Simulation summary

O3 on clean TiC(100), undissociated, 0.82 molecules/nm² | rev-vdW-DF2 (remark: at best metastable, as a reacted form is lower in r2SCAN+rVV10) | shortest bond from adsorbate O to surface Ti: 1.97 Å